crystal, space group, case, theory, remark, result
Cd2HgZn3S6, P3m1, "In substituting for Zn (site 1 of 3), 1 in 12", DFT (PBEsol), "doubtful: the moment doesn't fit the electron count, so bands are partly filled on this k-mesh", cell spin magnetic moment 0.555 μ_B; largest single-site spin moment (m_max) 0.071 μ_B
PdPtNi4B2, Amm2, -, DFT (r2SCAN), -, K0 233 GPa
Sr3GeO5, P-43m, -, hybrid DFT (HSE06), -, lattice parameter along the a axis 5.302 Å
Ti3TaC, C2/m, "neutral C vacancy, 30-atom cell", DFT (PBEsol), -, DOS within ~0.4 eV of EF 1.061 states/eV per atom